First-principles data

r²SCAN+rVV10 shifted to the HSE06 gap predicts that IrS2H (No. 160) has a refractive index at 589 nm (across c) of 3.08 and a refractive index at 589 nm (along c) of 2.79.

r²SCAN shifted to the HSE06 gap predicts that lanthanum manganese carbide (La11Mn3C18) (No. 148) has a refractive index at 589 nm (across c) of 4.81 and a refractive index at 589 nm (along c) of 3.67.

r²SCAN shifted to the HSE06 gap predicts that CsBe2GaF8 (R-3m) has a refractive index at 589 nm (across c) of 1.37 and a refractive index at 589 nm (along c) of 1.38.

r²SCAN+rVV10 shifted to the HSE06 gap predicts that AgOF2 (No. 5) has a refractive index at 589 nm (at 14° from a) of 1.61, a refractive index at 589 nm (along b) of 1.81 and a refractive index at 589 nm (at 10° from c) of 2.24.

r²SCAN+U shifted to the HSE06 gap predicts that MgMnO(PO4) (Cc) has a refractive index at 589 nm (along b) of 1.75, a refractive index at 589 nm (nearly perpendicular to the bc plane) of 1.78 and a refractive index at 589 nm (at 4° from c) of 2.03.

r²SCAN+rVV10 shifted to the HSE06 gap predicts that barium calcium cadmium antimonide (BaCaCdSb2) (No. 36) has a refractive index at 589 nm (along a) of 4.49, a refractive index at 589 nm (along b) of 4.36 and a refractive index at 589 nm (along c) of 4.03.

r²SCAN shifted to the HSE06 gap+SOC predicts that silver bismuth titanium selenide (Ag3Bi3TiSe8) (No. 166) has a refractive index at 589 nm (across c) of 4.90 and a refractive index at 589 nm (along c) of 5.12.

r²SCAN shifted to the HSE06 gap predicts that tantalum cobalt arsenide (Ta4Co5As5) (No. 82) has a refractive index at 589 nm (across c) of 4.86 and a refractive index at 589 nm (along c) of 4.94.

r²SCAN+rVV10 shifted to the HSE06 gap predicts that BaNdAuSe2S (Cmcm) has a refractive index at 589 nm (along a) of 3.01, a refractive index at 589 nm (along b) of 2.92 and a refractive index at 589 nm (along c) of 2.94.

r²SCAN+U shifted to the HSE06 gap gives Ni2Te3O8 (No. 15) a refractive index at 589 nm (at 30° from a) of 2.07, a refractive index at 589 nm (along b) of 2.09 and a refractive index at 589 nm (at 22° from c) of 2.21.

r²SCAN shifted to the HSE06 gap gives sodium scandium rhodium oxide (Na4ScRh3O8) (No. 166) a refractive index at 589 nm (across c) of 2.35 and a refractive index at 589 nm (along c) of 2.06.

r²SCAN shifted to the HSE06 gap predicts that AgCu3O2 (R-3m) has a refractive index at 589 nm (across c) of 3.06 and a refractive index at 589 nm (along c) of 2.67.

r²SCAN+rVV10 shifted to the HSE06 gap predicts that C20H18O2 (No. 2) has a refractive index at 589 nm (at 20° from c) of 1.66, a refractive index at 589 nm (at 41° from a) of 1.86 and a refractive index at 589 nm (at 52° from b) of 1.90.

r²SCAN shifted to the HSE06 gap gives sodium lead protactinium oxide (Na2PbPa2O7) (No. 44) a refractive index at 589 nm (along a) of 1.98, a refractive index at 589 nm (along b) of 2.04 and a refractive index at 589 nm (along c) of 2.02.

r²SCAN shifted to the HSE06 gap predicts that ordered In0.5Ga0.5F2 (No. 12) has a refractive index at 589 nm (perpendicular to the ab plane) of 1.78, a refractive index at 589 nm (along a) of 1.85 and a refractive index at 589 nm (along b) of 1.98.

r²SCAN+rVV10 shifted to the HSE06 gap predicts that C17H12F3NO2 (P-1) has a refractive index at 589 nm (at 32° from b) of 1.57, a refractive index at 589 nm (at 41° from a) of 1.88 and a refractive index at 589 nm (at 37° from c) of 2.02.

r²SCAN shifted to the HSE06 gap+SOC gives rhenium aluminum silicide (ReAlSi) (No. 129) a refractive index at 589 nm (across c) of 4.24 and a refractive index at 589 nm (along c) of 4.72.

r²SCAN+rVV10 shifted to the HSE06 gap predicts that ordered TlIn0.5Ga0.5Br2 (No. 10) has a refractive index at 589 nm (at 12° from a) of 2.57, a refractive index at 589 nm (at 31° from c) of 2.58 and a refractive index at 589 nm (along b) of 2.58.

r²SCAN+rVV10 shifted to the HSE06 gap predicts that rubidium tin chloride (Rb4Sn3Cl10) (No. 139) has a refractive index at 589 nm (across c) of 2.36 and a refractive index at 589 nm (along c) of 2.25.

r²SCAN+rVV10 shifted to the HSE06 gap predicts that C14H12BrClOS (No. 1) has a refractive index at 589 nm (at 59° from a) of 1.79, a refractive index at 589 nm (at 31° from b) of 1.82 and a refractive index at 589 nm (at 20° from c) of 1.93.

r²SCAN shifted to the HSE06 gap gives lithium yttrium zinc phosphide (LiYZnP2) (No. 156) a refractive index at 589 nm (across c) of 4.09 and a refractive index at 589 nm (along c) of 4.19.

r²SCAN+U shifted to the HSE06 gap predicts that lanthanum titanium oxide (LaTi11O20) (No. 2) has a refractive index at 589 nm (at 46° from b) of 1.84, a refractive index at 589 nm (at 36° from c) of 2.29 and a refractive index at 589 nm (at 36° from a) of 2.41.

r²SCAN+rVV10 shifted to the HSE06 gap gives potassium indium tin chloride (KInSnCl4) (No. 107) a refractive index at 589 nm (across c) of 2.68 and a refractive index at 589 nm (along c) of 2.12.

r²SCAN shifted to the HSE06 gap gives potassium barium rhenium nitride (KBa2ReN4) (No. 4) a refractive index at 589 nm (along b) of 2.32, a refractive index at 589 nm (nearly perpendicular to the ab plane) of 2.34 and a refractive index at 589 nm (at 3° from a) of 2.38.

r²SCAN shifted to the HSE06 gap gives lithium osmium oxide (Li8OsO6) (No. 2) a refractive index at 589 nm (at 36° from a) of 1.97, a refractive index at 589 nm (at 12° from c) of 2.02 and a refractive index at 589 nm (at 4° from b) of 2.56.

r²SCAN+rVV10 shifted to the HSE06 gap predicts that TiP2H8Br6 (No. 164) has a refractive index at 589 nm (across c) of 2.25 and a refractive index at 589 nm (along c) of 2.23.

r²SCAN shifted to the HSE06 gap gives sodium lithium tungsten oxide (Na3LiWO5) (No. 2) a refractive index at 589 nm (at 18° from c) of 1.87, a refractive index at 589 nm (at 29° from a) of 1.89 and a refractive index at 589 nm (at 38° from b) of 1.97.

r²SCAN+rVV10 shifted to the HSE06 gap gives NaAs2S3 (No. 8) a refractive index at 589 nm (along b) of 2.39, a refractive index at 589 nm (along a) of 2.51 and a refractive index at 589 nm (along c) of 2.91.

r²SCAN+rVV10 shifted to the HSE06 gap gives strontium cerium silver bromide (SrCeAg2Br8) (No. 2) a refractive index at 589 nm (at 59° from c) of 1.91, a refractive index at 589 nm (at 22° from b) of 2.10 and a refractive index at 589 nm (at 41° from a) of 2.29.

r²SCAN shifted to the HSE06 gap predicts that FrSbP2O8 (No. 147) has a refractive index at 589 nm (across c) of 1.63 and a refractive index at 589 nm (along c) of 1.68.

r²SCAN+rVV10 shifted to the HSE06 gap gives TmO2H2Cl (No. 62) a refractive index at 589 nm (along a) of 1.84, a refractive index at 589 nm (along b) of 1.84 and a refractive index at 589 nm (along c) of 1.79.

r²SCAN+rVV10 shifted to the HSE06 gap gives C13H8BrClFNO (P-1) a refractive index at 589 nm (at 37° from a) of 1.57, a refractive index at 589 nm (at 33° from b) of 2.04 and a refractive index at 589 nm (at 47° from c) of 2.52.